| formula | symmetry | case | method | remark | result |
|---|---|---|---|---|---|
| Al7 B1 N8 | Cm, monoclinic | Ir on the Al site (Ir_Al), an ordered alloy, on the 4b site with 4 N neighbours at a mean 1.90 Å, with the pure elements as reservoirs | HSE06 | a hybrid suits this metal reservoir poorly; not checked against measurements | E_f(q = -1, E_F = E_VBM) 9.50 eV; E_f(q = -2, E_F = E_VBM) 12.84 eV; E_f(q = -3, E_F = E_VBM) 16.93 eV; E_f(q = -4, E_F = E_VBM) 21.34 eV |
| Ga2O3 in the amorphous phase | - | Ga atom (bonded to 5 O; 3.10 Å from the defect) at interstitial H (charge -1; as H on metal; nearest metals Ga at 1.5 Å, Ga at 2.4 Å, Ga at 3.1 Å, Ga at 3.2 Å and Ga at 3.3 Å) | r2SCAN | not checked against measurements; a learned potential made the glass; usually not the lowest form at this charge; without the cell's charged background, about 0.2 eV higher per unit of positive charge; with the core hole its sign may differ | Ga 1s binding energy shift without final-state effects, relative to the Ga average in the defect-free film 0.12 eV; initial-state gallium 1s core-electron binding energy minus that of the same atom without the defect 0.04 eV |
| CH3CH(CH3)OH(ads) → CH3CH(CH3)O(ads) + H(ads) on Ru(0001) with 1.3 nm⁻² of preadsorbed 2,4-dimethylpentadienyl | - | 1.59 nm² cell, dmpd: 2,4-dimethylpentadienyl | harmonic transition-state theory on r²SCAN+rVV10//rev-vdW-DF2 | the same calculation in rev-vdW-DF2 missed its lab check on clean surfaces' barriers; may be too fast, as any rise to the separated fragments isn't counted | log10 k_f(200 °C) in s⁻¹ 8.5; log10 k_f(300 °C) in s⁻¹ 9.3; log10 k_f(400 °C) in s⁻¹ 9.8 |
| the reaction NH3* + F* → NH2* + HF* on Mo(321) precovered with 10.8 F per nm² | - | 1.11 nm² cell | harmonic transition-state theory on r²SCAN+rVV10//rev-vdW-DF2 | the same calculation in rev-vdW-DF2 missed its lab check on clean surfaces' barriers | log10 of the reverse rate coefficient in s⁻¹ per surface site at 300 °C, for unit coverages of the reacting species 8.8 |
| exchange reaction TaI5(g) + Al(N(CH3)2)3(g) → Ta(N(CH3)2)I4(g) + Al(N(CH3)2)2I(g) | - | - | transition-state theory with Eckart tunneling on PBE0-D3(BJ)//ωB97X-D3(BJ) | not checked against measurements; in ωB97M-V at 300 °C it's limited by collisions, so only an upper bound; one step's saddle wasn't found in DFT; overstated, as the saddle lies below the reactants | log₁₀ of the rate coefficient in cm³ molecule⁻¹ s⁻¹ at 100 °C in the high-pressure limit -9.7; log₁₀ of the rate coefficient in cm³ molecule⁻¹ s⁻¹ at 200 °C in the high-pressure limit -9.7; log₁₀ of the rate coefficient in cm³ molecule⁻¹ s⁻¹ at 300 °C in the high-pressure limit -9.9; log₁₀ of the rate coefficient in cm³ molecule⁻¹ s⁻¹ at 400 °C in the high-pressure limit -10.6 |
| (101) α-cristobalite SiO2 bearing 4.9 NH2 groups per nm² | - | etch step (*O)3SiF + HF(g) → (*O)2SiF2 + *OH (HF breaking the Si-O back bond, with a neighbouring group of the surface as the proton's relay), 1.63 nm² cell | RPBE//r²SCAN+rVV10 | not checked against measurements; the surface is metastable, as it has a lower form | initial-state adsorption energy E_ad (negative for binding) -0.43 eV; reaction energy ΔE_r (product relative to isolated reactants) 0.00 eV; reaction energy from separated reactants to product at the most favorable site found -0.11 eV |
| the (110) surface of α-PbO2-type (Pbcn) GeO2 | - | bare, lowest termination found | r²SCAN+rVV10 | not checked against measurements | surface free energy 1.71 J m-2 |
| Si | Fd-3m | (110) surface, 19.2 Å slab, with a stepped cut in a cell of 7.69 × 10.88 Å, on one of the slab's two faces, for the Si atom 0.01 Å below the outermost atom | r2SCAN | the clean faces are a reconstruction, which may need heat to form | net Bader charge 0.15 e; d_min(Si-Si) 2.29 Å |
| zinc-blende SiC | - | Au on the Si site (Au_Si), 3C polytype, charge -2, spin 1/2, about Cs symmetry | HSE06 | - | total spin-up minus spin-down population of the Au atoms 0.24 electrons; total spin-up minus spin-down population of the C atoms 0.67 electrons; total spin-up minus spin-down population of the Si atoms 0.09 electrons |
| C11b MoSi2(110) / 1 atomic plane of rock-salt TiN(001) / C11b MoSi2(110) junction | - | listed from the bottom up, matched at 6:12:6 surface cells, strained by up to 2.5%, each crystal's close-packed rows turned from the last one's by 3° then 3° | RPBE | the same calculation in r2SCAN missed its lab check; an idealized interface; a layer is distorted or partly rebuilt | W_ad at the lower MoSi2/TiN interface 1.42 J m-2 |
| an O vacancy with added 2 H near the interface of SiO2 on the polar faces of 4H-SiC | - | 3.1 Å into the amorphous SiO2 from interface 1, the Si face, (0001), of 4H-SiC against SiO2 | HSE06 | one site in one model; its depth differs with its charge; this method missed its lab check | (+2/0) charge transition level above the VBM of 4H-SiC 0.76 eV |
| uncoated AlN(10-10) substrate | - | ordered monolayer of the carboxylic acid C3H6O2 (R-COOH → RCOO* + H*, R = ethyl, H* on a surface anion), 2.59 molecules per nm², 2 per cell | BEEF-vdW on rev-vdW-DF2 geometries | this kind of calculation missed its lab check; such changes were mostly too negative | surface-dipole contribution to the work function change on coating (vacuum-level step, no band bending) -1.54 eV |
| gallium zinc oxide (amorphous, 1 Ga per 2 Zn) | - | O atom (bonded to 1 Ga and 4 Zn; to 1 Ga and 3 Zn without the defect; 3.38 Å from the defect) at interstitial H (charge +1; as a hydroxyl; nearest metals Ga at 2.5 Å, Zn at 2.5 Å, Zn at 2.8 Å, Ga at 3.0 Å and Zn at 3.3 Å) | r2SCAN | not checked against measurements; a learned potential made the glass; includes a lasting rearrangement of the glass; without the cell's charged background, about 0.2 eV higher per unit of positive charge; with the core hole its sign may differ | O 1s binding energy shift without final-state effects, relative to the O average in the defect-free film -0.01 eV; initial-state oxygen 1s core-electron binding energy minus that of the same atom without the defect 0.01 eV |
| alpha-Al2O3 | - | complex formed by Hf on the Al site and Zr on the Al site (Hf_Al–Zr_Al), charge +1, spin 1/2, about C3 symmetry, nucleus: O with 3 Al at 1.84 to 1.99 Å and 1 Zr at 2.02 Å, 2.02 Å from the atom with the most spin, mean of 3 alike | PBEsol on HSE06 geometries | the sign means little, as η is near 1 | ¹⁷O quadrupolar coupling constant C_Q 2.45 MHz |
| Mg1 O1 | - | complex formed by Na on the Mg site and Ti on the Mg site (Na_Mg–Ti_Mg), charge 0, spin 1/2, about Cs symmetry, nucleus: O with 1 Ti at 2.10 Å and 5 Mg at 2.12 to 2.13 Å, 2.1 Å from the atom with the most spin, mean of 2 alike | r²SCAN on HSE06 geometries | - | ¹⁷O quadrupolar coupling constant C_Q 0.82 MHz; atomic spin population (Voronoi partitioning) 0.029 electrons |
| c-BN | - | H on the N site (H_N), charge +1, 1 unpaired electron | PBEsol (partly with r²SCAN force constants) + T-matrix | not checked against measurements; the defect's scattering is probably a little low; a charged defect's resonance can depend on the cell's size; leaves out scattering by the defect's spin or reorientation; from a small supercell, whose images affect the defect strongly | lowest-lying phonon scattering resonance frequency, phase-shift derived, sharp or broad 23 THz |